First-principles data

## magnesia, N–Li complex (N(O)–Li(Mg)), charge +3, spin 1/2, about Cs symmetry, nucleus: N with 2 O at 1.36 Å, 1 Li at 1.86 Å and 3 Mg at 2.34 to 2.46 Å, part of the defect and with the most spin
PBEsol on HSE06 geometries results
isotropic hyperfine parameter A_iso of ¹⁴N: 21.4 MHz
¹⁴N dipolar HFCC A_dip (A∥ = A_iso + 2A_dip): 33.4 MHz
¹⁴N quadrupole coupling constant e²qQ/h: 4.91 MHz
Voronoi spin population of the atom: 0.524 electrons

## FE PbZr₀.₅Ti₀.₅O₃ (tetragonal, P4mm, (001) orientation) between the Rh-terminated faces of two RhAl(001) electrodes shorted together, 17 cation planes thick, ending in PbO, ordered alloy, CsCl-type RhAl strained to fit the film, abrupt single-domain model, planes counted from the interface that the polarization points away from
r²SCAN+rVV10 results
remark: not checked against measurements; the electrode is strained by up to 5.2%
PDOS of cation plane 1 at the Fermi level: 0.096 per eV per cation
PDOS of cation plane 2 at the Fermi level: 0.020 per eV per cation
PDOS of cation plane 3 at the Fermi level: 0.0047 per eV per cation
PDOS of cation plane 4 at the Fermi level: 0.00079 per eV per cation
PDOS of cation plane 5 at the Fermi level: 0.00024 per eV per cation
PDOS of cation plane 6 at the Fermi level: 2.9e-05 per eV per cation

## one F atom replacing one O atom in a-InGaZnO₄, O site with Zn–O = 1.96 Å and In–O = 2.03, 2.08 Å before defect formation
r2SCAN meta-GGA results
remark: a learned potential made the glass; not checked against measurements; one site in one model
Fermi level, counted upwards from the conduction band minimum, at which the ion takes two electrons and parts into a neutral O vacancy and a distant ion (charge +1): 0.41 eV

## amorphous SiO₂ (OH/Si = 1/6, modeled as Si₃₆O₇₅H₆), reaction Si-OH + H2S → Si-SH + H2O of one molecule with one Si-OH bond, attack at Si with 4 O nearest neighbors, breaking a typical 1.62 Å bond to O, which has 1 H and 1 Si as neighbors and a bond angle of 114°
rev-vdW-DF2 on r²SCAN+rVV10 geometries results
remark: barely checked against measurements; the glass is a bond-switching model; probably about 0.2 eV too low, to judge by coupled cluster on molecules; the highest of 2 saddles
transition-state energy relative to the gas-phase molecule and pristine glass: 1.30 eV
activation energy Ea from the lowest-energy pre-reaction state at the bond: 1.77 eV